Calculated properties

a-InGaZnO4 (low density, 5.53 g/cc), O atom (neighbours In at 2.06 Å (which has 6 O), In at 2.14 Å (5 O), In at 2.16 Å (6 O), In at 2.42 Å (6 O)), sample 4, generated by quenching, no defect introduced by HSE06 ΔSCF on r²SCAN geometries (remark: not checked against measurements; a learned potential made the glass) => O 1s BE shift vs. mean O BE of the defect-free film -0.30 eV